Computed values

| compound | symmetry | case | method | result |
|---|---|---|---|---|
| K2BeGeCl6 | R3, No. 146 | - | G0W0+BSE | binding energy of the lowest direct exciton 1.317 eV; energy of the lowest bright exciton 5.008 eV; refractive index at 589 nm with excitons 1.733 |
| PtS2 | R-3m, No. 166 | two-dimensional structure, 2 layers thick | G0W0+BSE | binding energy of the lowest direct exciton 0.383 eV |